DFT results

[r²SCAN] Cu2ZnSiSe4 (Pmn21): lattice thermal conductivity along a at 300 K by the Boltzmann equation in r2SCAN = 4.98 W/(m K), lattice thermal conductivity along b at 300 K by the Boltzmann equation in r2SCAN = 4.22 W/(m K), lattice thermal conductivity along c at 300 K by the Boltzmann equation in r2SCAN = 5.42 W/(m K), free path beyond which half of the heat is carried at 300 K by the Boltzmann equation in r2SCAN = 163.8 nm, mean lattice thermal conductivity with one isotope of each element at 300 K by the Boltzmann equation in r2SCAN = 4.92 W/(m K), share of the heat-carrying phonons' scattering that is by four-phonon collisions at 300 K by the Boltzmann equation in r2SCAN = 12.8 %
[r2SCAN+rVV10] AgIn2AsSe2 (I-4m2) (remark: without scattering by electrons): lattice thermal conductivity along a at 300 K by the Boltzmann equation in r2SCAN = 1.64 W/(m K), lattice thermal conductivity along b at 300 K by the Boltzmann equation in r2SCAN = 1.64 W/(m K), lattice thermal conductivity along c at 300 K by the Boltzmann equation in r2SCAN = 0.73 W/(m K), mean lattice thermal conductivity with one isotope of each element at 300 K by the Boltzmann equation in r2SCAN = 1.34 W/(m K), lattice thermal conductivity in its best direction at 300 K by the Boltzmann equation in r2SCAN = 1.64 W/(m K)